Computed values

Formula  Symmetry  System  Functional  Result
trigonal HfTaNbC3  P3m1, #156  +2.4% biaxial strain in the (11-20) plane, other dimensions held  EV93  near-Fermi-level density of states (DOS, window half-width ≈ 0.2 eV) 0.293 states/eV per atom
tetragonal Rh5Cd  P4/mmm, #123  +2.4% uniaxial strain along [110]  WC  near-Fermi-level density of states (DOS, window half-width ≈ 0.2 eV) 1.364 states/eV per atom
orthorhombic GeSiC  Imm2, #44  -  r2SCAN meta-GGA  near-Fermi-level density of states (DOS, window half-width ≈ 0.2 eV) 0.041 states/eV per atom
monoclinic GeSn4C  Cm, #8  at 1.5 GPa  GGA-PBEsol  near-Fermi-level density of states (DOS, window half-width ≈ 0.2 eV) 0.141 states/eV per atom
orthorhombic HfMoSi  Fmmm, #69  -  GGA-PBEsol  near-Fermi-level density of states (DOS, window half-width ≈ 0.2 eV) 0.717 states/eV per atom; shear modulus (VRH average) 112.2 GPa; Hill-averaged Young's modulus 281.5 GPa; direction-averaged Drude plasma frequency 3.672 eV; direction-averaged resistivity scaling figure of merit (ρ0λ) 13.68 10⁻¹⁶ Ω m²; Poisson's ratio from the Hill-averaged bulk and shear moduli 0.255
rhombohedral CaLuTeSe  R3m, #160  -  r2SCAN meta-GGA  near-Fermi-level density of states (DOS, window half-width ≈ 0.2 eV) 0.374 states/eV per atom; average band velocity magnitude at EF 6.018 10⁵ m/s; direction-averaged Drude plasma frequency 3.977 eV; in-plane Drude plasma frequency 4.305 eV; ħω_p,c 3.222 eV; direction-averaged resistivity scaling figure of merit (ρ0λ) 20.43 10⁻¹⁶ Ω m²
monoclinic SnTiSe2Te2  P2/m, #10  -  LDA (VWN)  near-Fermi-level density of states (DOS, window half-width ≈ 0.2 eV) 0.454 states/eV per atom
tetragonal La2CdCu  P4/mmm, #123  on the lattice of La2AgCu  GAM  near-Fermi-level density of states (DOS, window half-width ≈ 0.2 eV) 1.355 states/eV per atom; average band velocity magnitude at EF 2.454 10⁵ m/s; direction-averaged Drude plasma frequency 3.391 eV; in-plane Drude plasma frequency 3.428 eV; ħω_p,c 3.316 eV; direction-averaged resistivity scaling figure of merit (ρ0λ) 13.63 10⁻¹⁶ Ω m²
BaFeRhP2  I-4m2  -  GGA-PBEsol  near-Fermi-level density of states (DOS, window half-width ≈ 0.2 eV) 0.444 states/eV per atom; shear modulus (VRH average) 59.20 GPa; Hill-averaged Young's modulus 148.2 GPa; elastic constant C11 208.5 GPa; elastic constant C12 77.35 GPa; elastic constant C13 57.37 GPa
trigonal ZrPt2Se4Te2  P-3m1, #164  -  rVV10  near-Fermi-level density of states (DOS, window half-width ≈ 0.2 eV) 0.286 states/eV per atom; shear modulus (VRH average) 25.47 GPa; Hill-averaged Young's modulus 64.29 GPa; elastic constant C11 120.9 GPa; elastic constant C12 37.13 GPa; elastic constant C13 24.32 GPa
tetragonal CaHf2Pt3  P4/mmm, #123  -  SCAN  near-Fermi-level density of states (DOS, window half-width ≈ 0.2 eV) 0.532 states/eV per atom
orthorhombic Tl4As3Bi  Amm2, #38  -  vdW-DF-cx  near-Fermi-level density of states (DOS, window half-width ≈ 0.2 eV) 0.183 states/eV per atom